At the HSE06 level, CsRbMg2P2 (P4mm, tetragonal) shows a hole mass (harmonic mean over directions) of 0.738 m_e and an energy of mixing from CsMgP and RbMgP in the P4/nmm structure of 3.708 meV/atom.
At the HISS level, a Ti2CoNiSi2(010) slab (Pmc21, orthorhombic) (20.7 Å thick film) shows a density of states within about 0.2 eV of the Fermi level of 0.389 states/eV per atom.
According to HSE06, a substitutional Ru impurity at the Mo site in MoP (P-6m2, hexagonal) (1/27 substitution) has a density of states within about 0.4 eV of the Fermi level of 0.296 states/eV per atom.
At the LDA level, a neutral Ge vacancy in Sc2GeSe (R-3m) (28-atom cell) shows a density of states within about 0.4 eV of the Fermi level of 0.336 states/eV per atom.
According to r2SCAN, neutral O at an interstitial site in B5PAs2Sb2 (Imm2, orthorhombic) (cell size N_atoms = 50) has a largest shift of a host atom of 0.431 Å.
According to HISS, the (100) surface of BaAu2GaAl (P4/nmm) (9.2 Å film) has a density of states within about 0.2 eV of the Fermi level of 0.550 states/eV per atom.
According to AM05, a neutral Au-on-Ag antisite in La3Au2Ag3 (P-62m, hexagonal) (cell size N_atoms = 24) has a density of states within about 0.4 eV of the Fermi level of 0.749 states/eV per atom.
According to r2SCAN+D3(BJ), a substitutional N impurity at the C site in ScZrSnC (P-6m2, hexagonal) (1/8 substitution) has a substitution energy of -2.20 eV.